Computed values

According to r2SCAN+U, VBO4 [I-4] has a density of 2.50 g/cm³ and an energy above competing phases of 17 meV/atom.

At the optB86b-vdW level, α-Na2MgPb shows a density of 4.04 g/cm³, an energy above competing phases of -18 meV/atom and a states at Fermi level of 0.05 per eV per atom.